Calculations on α-titanium monoxide with r²SCAN yield a calculated electronic band gap of 0.00 eV.

Calculations on Sc2In2AlGa3O12 [R3] with SevenNet-0 (machine-learned potential) yield a formation energy of -2.33 eV atom⁻¹.

With PBE+D4, we obtain for a free-standing 2D crystal of BiSb3Te6 [Cm] (2 ML) (remark: doubtful) an ionization energy of 3.96 eV.

Calculations on a neutral Al-on-P antisite (AlP) in GaAlPSb [R3m] (28-atom simulation cell, with respect to the elemental phases) with MS2 (remark: doubtful: it includes the strain energy of another functional's geometry) yield a formation energy of 2.26 eV.